Computed values

HCl/GaN(10-10) (2.0 molecules nm⁻² adsorbed on the clean surface), surface unit cell of 0.99 nm² by r²SCAN+rVV10 (remark: from a provisional projection) => mean ICOHP of the intact back bonds to Ga before the modification (surface N bonded to 1 H of the added atoms) -7.05 eV, mean ICOHP of the intact back bonds to Ga after the modification (surface N bonded to 1 H of the added atoms) -5.63 eV
a rearranged form of fluorinated β-Ga2O3(010), with terminal F and bridging F, after adsorbing 0.7 HF per nm², 1.37 nm² cell by r²SCAN+rVV10 (remark: a rebuilt layer, which a real surface needn't reach; from a provisional projection) => mean ICOHP of the intact back bonds to Ga before the modification (surface O bonded to 1 H of the added atoms) -5.72 eV, mean ICOHP of the intact back bonds to Ga after the modification (surface O bonded to 1 H of the added atoms) -5.24 eV